Calculated properties

With LAK on r2SCAN geometries, we obtain for a Zn atom (bonded to 4 O at 1.94 to 2.11 Å) in amorphous gallium-zinc oxide (1:2 Ga:Zn) (defect-free, quenched sample 7) (remark: such values missed their lab check; a learned potential made the glass) a quadrupole coupling C_Q of ⁶⁷Zn of 31.2 MHz.
Calculations on a Zn atom (with a share of the trapped electrons; neighbours O at 1.94, 1.99 and 2.17 Å; nearest metal Zn at 2.44 Å; 1.83 Å from the defect) at an O vacancy holding one H (charge -1; as H on metal; the missing O was bonded to 4 Zn; nearest metals Zn at 1.8 Å, Zn at 1.8 Å, Zn at 2.0 Å, Zn at 2.1 Å and Zn at 2.9 Å) in amorphous indium-zinc oxide (1:2 In:Zn) with r2SCAN meta-GGA (remark: such values missed their lab check; a learned potential made the glass; it may ionize in a larger cell; metals trap two of the electrons, and in HSE06 such forms are almost never as stable as charge +1) yield a quadrupole coupling C_Q of ⁶⁷Zn of -22.5 MHz and a field-gradient asymmetry η of 0.70.
With LAK on r2SCAN geometries, we obtain for a Zn atom (bonded to 4 O; 3.94 Å from the defect) at an O vacancy holding one H (charge +1; as H on metal; the missing O was bonded to 4 Zn; nearest metals Zn at 1.9 Å, Zn at 2.0 Å, Zn at 2.2 Å, Zn at 2.3 Å and Zn at 2.7 Å) in amorphous In-Zn oxide (In:Zn = 1:5) (remark: such values missed their lab check; a learned potential made the glass) a quadrupole coupling C_Q of ⁶⁷Zn of 20.9 MHz.
Calculations on a Zn atom (bonded to 4 O; 3.64 Å from the defect) at an O vacancy (charge 0; the missing O was bonded to 2 In and 2 Zn; nearest metals In at 1.3 Å, Zn at 2.1 Å, In at 2.4 Å, Zn at 3.1 Å and Zn at 3.1 Å) in amorphous In-Ga-Zn oxide (In:Ga:Zn = 2:1:3) with r2SCAN meta-GGA (remark: such values missed their lab check; a learned potential made the glass; the sign means little, as η is near 1) yield a quadrupole coupling C_Q of ⁶⁷Zn of -15.0 MHz and a field-gradient asymmetry η of 0.96.